Computed values

Holes in Ba2Ag2HfSe5 (C2/m, #12) was studied in HSE06 with spin–orbit coupling, where its Seebeck coefficient at 300 K (doping 1e+18 per cm³) equals 383 μV/K, its Seebeck coefficient at 300 K (doping 1e+19 per cm³) equals 197 μV/K, its Seebeck coefficient at 300 K (doping 1e+20 per cm³) equals 67 μV/K and its Seebeck coefficient at 300 K (doping 1e+21 per cm³) equals 37 μV/K.
Within r²SCAN with spin–orbit coupling, electrons in La5Pb3P (P6_3/mcm, #193) (remark: The undoped crystal's own electrons and holes change the coefficient by 10 μV/K or more up to 10²⁰ per cm³ at 300 K, up to 10²¹ at 600 K and up to 10²¹ at 900 K, and the second set's often at heavier doping and lower temperature too. Those values hang on the gap, and on giving electrons and holes the same relaxation time. r2SCAN can close a real gap. HSE06 gives these bands no gap) is found to have a Seebeck coefficient at 300 K (doping 1e+18 per cm³) of -45 μV/K, a Seebeck coefficient at 300 K (doping 1e+19 per cm³) of -54 μV/K, a Seebeck coefficient at 300 K (doping 1e+20 per cm³) of -111 μV/K and a Seebeck coefficient at 300 K (doping 1e+21 per cm³) of -46 μV/K.
Within HSE06 with spin–orbit coupling, holes in BiScV2O8 (P-3m1, #164) is found to have a Seebeck coefficient at 300 K (doping 1e+18 per cm³) of 659 μV/K, a Seebeck coefficient at 300 K (doping 1e+19 per cm³) of 462 μV/K, a Seebeck coefficient at 300 K (doping 1e+20 per cm³) of 268 μV/K and a Seebeck coefficient at 300 K (doping 1e+21 per cm³) of 99 μV/K.
Within HSE06 with spin–orbit coupling, holes in Ag2BeSiTe4 (I-4, #82) is found to have a Seebeck coefficient at 300 K (doping 1e+18 per cm³) of 375 μV/K, a Seebeck coefficient at 300 K (doping 1e+19 per cm³) of 196 μV/K, a Seebeck coefficient at 300 K (doping 1e+20 per cm³) of 90 μV/K and a Seebeck coefficient at 300 K (doping 1e+21 per cm³) of 36 μV/K.
Within HSE06 with spin–orbit coupling, electrons in CaMgSi2O6 (C2/c) is found to have a Seebeck coefficient at 300 K (doping 1e+18 per cm³) of -398 μV/K, a Seebeck coefficient at 300 K (doping 1e+19 per cm³) of -208 μV/K and a Seebeck coefficient at 300 K (doping 1e+20 per cm³) of -66 μV/K.
Within HSE06 with spin–orbit coupling, electrons in SrZnPF (P4/nmm) is found to have a Seebeck coefficient at 300 K (doping 1e+18 per cm³) of -375 μV/K, a Seebeck coefficient at 300 K (doping 1e+19 per cm³) of -189 μV/K and a Seebeck coefficient at 300 K (doping 1e+20 per cm³) of -59 μV/K.
Within r²SCAN with spin–orbit coupling, holes in Ag2ZnSiTe4 (I-4, #82) (remark: The undoped crystal's own electrons and holes change the coefficient by 10 μV/K or more up to 10¹⁸ per cm³ at 900 K, and the second set's often at heavier doping and lower temperature too. Those values hang on the gap, and on giving electrons and holes the same relaxation time. r2SCAN usually makes a gap too narrow. HSE06 gives these bands a gap of 1.38 eV) is found to have a Seebeck coefficient at 300 K (doping 1e+18 per cm³) of 395 μV/K, a Seebeck coefficient at 300 K (doping 1e+19 per cm³) of 218 μV/K, a Seebeck coefficient at 300 K (doping 1e+20 per cm³) of 104 μV/K and a Seebeck coefficient at 300 K (doping 1e+21 per cm³) of 38 μV/K.
Within HSE06 with spin–orbit coupling, electrons in K2MoO4 (C2/m, #12) is found to have a Seebeck coefficient at 300 K (doping 1e+18 per cm³) of -652 μV/K, a Seebeck coefficient at 300 K (doping 1e+19 per cm³) of -454 μV/K, a Seebeck coefficient at 300 K (doping 1e+20 per cm³) of -257 μV/K and a Seebeck coefficient at 300 K (doping 1e+21 per cm³) of -76 μV/K.